methylated amorphous SiO2 (a model of SiOCH), with 2.8 Si-CH3 and 1.4 OH per nm², reaction Ru(dmbd)(CO)3 → Ru(dmbd)(CO)2* + CO (Ru(dmbd)(CO)3 = tricarbonyl(2,3-dimethylbutadiene)ruthenium), 1.45 nm² cell by HSE06-D3(BJ)//r2SCAN+rVV10 (remark: r2SCAN+rVV10 missed its lab check on barriers; one patch of a glass that a learned potential made; the slab may have a lower form) => barrier height measured from the adsorbed state 1.72 eV, saddle-point energy relative to the isolated reactants 0.95 eV
Ru(0001) fully covered with fcc-site H, O atom (bonded to 3 Ru of the surface) of adsorbed atomic O, at a coverage of 0.99/nm² by r2SCAN ΔSCF on r2SCAN+rVV10 geometries (remark: not checked against measurements; at best metastable, as a reacted form is lower; a bond of the surface opens) => work-function-corrected O 1s binding energy shift vs. O with 2 bonded H neighbours in H2O vapour (Φ of the adsorbate-free surface added) -4.93 eV, oxygen 1s chemical shift (initial-state part, relative to oxygen bonded to 2 H in H2O vapour, after adding the work function of the surface without adsorbates) 1.66 eV, O 1s binding-energy shift due to final-state effects, relative to oxygen bonded to 2 hydrogen atoms in gaseous H2O, after adding the work function of the surface without adsorbates -6.59 eV
gas-phase dissociative ionization e⁻ + ZrCpH2 → ZrH2 + Cp⁺ + 2 e⁻ by B2GP-PLYP-D3(BJ)//ωB97X-D3(BJ) (remark: not checked against measurements) => 0 K thermochemical limit for the reaction 13.04 eV
monoclinic (P21/c) ZrO2 with Ga on 6.25% of cation sites and F on 3.12% of anion sites, zero pressure, one Zr30Ga2O62F2 SQS by PBEsol => mean static relative permittivity at constant strain 20.0, lowest principal clamped static permittivity ε^S 16.7, middle eigenvalue of the static dielectric tensor at fixed strain 21.3, largest principal low-frequency dielectric constant, clamped (fixed strain) 22.2
Pt/1H-TaS2 monolayer with one upper-face S monovacancy (one Pt atom, no substrate), adsorption from the upper side, relaxed by rev-vdW-DF2 (remark: the same calculation in r2SCAN+rVV10 missed its lab check) => height relative to the layer mid-plane (negative below) 1.58 Å
amorphous In-Ga-Zn oxide (In:Ga:Zn = 1:1:2), O atom (bonded to 2 In and 2 Zn; 3.74 Å from the defect) at an O vacancy holding two H (charge 0; as two H on metals; the missing O was bonded to 3 In and 1 Zn; nearest metals In at 2.1 Å, Zn at 2.3 Å, In at 2.5 Å, In at 2.6 Å and Zn at 3.4 Å) by r2SCAN (remark: such values missed their lab check; a learned potential made the glass; includes a lasting rearrangement of the glass) => oxygen-17 quadrupolar coupling C_Q -1.74 MHz, η (EFG) 0.73
gas-phase reaction Rh(acac)(cod) → Rh(acac) + cod, acac: acetylacetonato, cod: 1,5-cyclooctadiene by a collision-limit estimate on ωB97M(2)//PBE0-D3(BJ) (remark: not checked against measurements; a ground state's spin is unsure) => common logarithm of an upper bound on the high-pressure-limit rate constant in s⁻¹ at 200 °C -23.4, common logarithm of an upper bound on the high-pressure-limit rate constant in s⁻¹ at 300 °C -15.7, common logarithm of an upper bound on the high-pressure-limit rate constant in s⁻¹ at 400 °C -10.3
Mn at the Σ9 (221)[1-10] symmetric tilt grain boundary in fcc Ir, substituting for Ir, 1.13 solute atoms per nm² by PBEsol + Landauer transport (remark: the same calculation in r2SCAN missed its lab check on pure metals' clean boundaries; what a magnetic solute adds depends strongly on the functional; may not be converged) => excess specific resistance relative to the clean boundary 0.038 fΩ m², RA 0.648 fΩ m², mean probability of electron backscattering at the interface 56.1 %, conductance per area from the Landauer formula 0.8664 ×10¹⁵ S/m²
InGaZnO4 in the amorphous phase, In atom (bonded to 6 O at 2.02 to 2.38 Å), melt-quench model no. 6, without defects by r2SCAN with semicore states (remark: such values missed their lab check, which had only other elements; a learned potential made the glass) => C_Q (e²qQ/h) of ¹¹⁵In -328 MHz
bare W(110), C atom (bonded to H and 2 C, and to 3 W of the surface) of intact adsorbed Ru(EtCp)2, coverage 0.88 per nm² by PBEsol ΔSCF on r2SCAN+rVV10 geometries (remark: its lab check passed, but had no case like this; partly dissociated, with a bond stretched by over 18%) => C 1s core-level binding energy (CLBE, Fermi-level reference, aligned to one measured peak) 284.84 eV
zinc–molybdenum neutral-atom pair in isolation, lowest state found, V(r)/(Z_1Z_2e²/4πε_0r) by scalar-relativistic r2SCAN (remark: not checked against measurements) => screening function φ(1.3 Å) 0.00264, screening function φ(1.4 Å) 0.00190, screening function φ(1.5 Å) 0.00138, screening function φ(1.6 Å) 0.000989, screening function φ(1.8 Å) 0.000507, screening function φ(2 Å) 0.000216
a-HfO2 with an OH site density of 6.7 sites/nm², reaction O-H* + Ru(cymene)(chd) → O-Ru(chd)(cymene·H)* (Ru(cymene)(chd) = (1,3-cyclohexadiene)(p-cymene)ruthenium), 1.19 nm² surface unit cell by r2SCAN+rVV10 (remark: this method missed its lab check on barriers; a lower path may exist; one patch of a glass that a learned potential made) => barrier height measured from the adsorbed state 1.56 eV, saddle-point energy relative to the isolated reactants 0.12 eV
Ni2Al3 (#164), Ni self-interstitial (Ni_i) by PBEsol + transition-state theory with r2SCAN vibrations (remark: the same calculation in r2SCAN missed its lab check on diffusion in compounds) => log10 of the defect diffusivity in the basal plane in cm²/s at 300 °C -22.7
GaAs (#216), under [221] uniaxial tensile stress by r2SCAN => volumetric strain at a tensile strain of 15% 9.3 %, volumetric strain at a tensile strain of 17.5% 11.0 %, volumetric strain at a tensile strain of 20% 12.9 %
gaseous CCl2BrI⁺, doublet, cation of: bromodichloroiodomethane by ωB97X-D3(BJ) (remark: the ion is at best metastable) => ∠Cl–C–I 113 deg
O-vacancy defect in a-In-Ga-Zn-O of metal composition In:Ga:Zn = 1:3:6 (atomic), 154-atom cell, configuration 5, Fermi energy at the conduction band edge, ½O2 reference by DD-PBE0 (remark: a learned potential made the glass; not checked against measurements) => E_f + E_m (lowest formation energy, long-range migration barrier), q = +2 5.07 eV
gaseous SnMe(OH), name: hydroxo(methyl)tin by ωB97M-V//ωB97X-D3(BJ) => weight of Sn-centered 5p orbitals in the vertical-ionization hole orbital 34 %, weight of C-centered 2p orbitals in the vertical-ionization hole orbital 25 %, weight of Sn-centered 5s orbitals in the vertical-ionization hole orbital 22 %, weight of O-centered 2p orbitals in the vertical-ionization hole orbital 10 %, root-mean-square orbital radius r_rms of the electron removed by vertical ionization 1.9 Å
the gas-phase dissociative ionization e⁻ + ZnH(iPr) → Zn(iPr) + H⁺ + 2 e⁻ by CCSD(T)//ωB97X-D3(BJ) (remark: not checked against measurements) => 0 K thermochemical limit for the reaction 16.87 eV
gaseous Ta(NtBu)⁻, triplet, anion of: (tert-butylimido)tantalum by ωB97X-D3(BJ) => internuclear separation R(Ta–N) 1.792 Å
(10-12)[1-210] symmetric tilt grain boundary in AlB2-type TiB2 by PBEsol (remark: not checked against measurements) => W_sep 4.75 J m-2
c-Si, interstitial C atom next to substitutional C (C_i–C_Si), charge-state-specific ground-state geometry by HSE06 (remark: the spin is unsure) => (0/-) thermodynamic transition level above the valence band edge 1.09 eV, d(E_T − E_V)/dp, 0/-1 level -13 meV/GPa, pressure dependence of the (0/-1) level depth below E_C, d(E_C − E_T)/dP -5 meV/GPa
zincblende ZnSe, interstitial N atom (N_i) by HSE06 (remark: a lower state may be missing; the host's gap may be too narrow; this method missed its lab check) => (+/0) thermodynamic transition level above the valence band edge 0.66 eV, (+/0) thermodynamic transition level below the conduction band edge 1.77 eV, (0/-) thermodynamic transition level above the valence band edge 1.86 eV, (0/-) thermodynamic transition level below the conduction band edge 0.57 eV
hydrogen-terminated Si(001)-2×1 surface, reaction Si2Cl6(g) + H* → SiCl3* + SiHCl3(g) (exchange with a surface group; the two bonds swap partners) at a surface Ge atom next to Si, 2.36 nm² surface cell by r2SCAN+rVV10 => zero-point vibrational energy (ZPVE) correction to the barrier from the adsorbed state -0.04 eV, zero-point energy of the transition state relative to that of the isolated reactants -0.02 eV, zero-point energy correction to the adsorption energy before reaction 0.02 eV, ZPE correction to the reaction energy from separated reactants to separated products 0.03 eV
EI fragmentation TiCl3(NH3) + e⁻ → [NH3]⁺ + TiCl3 + 2e⁻ (gas phase) by ωB97M-V//ωB97X-D3(BJ) (remark: not checked against measurements) => 0 K thermochemical limit for the reaction 11.41 eV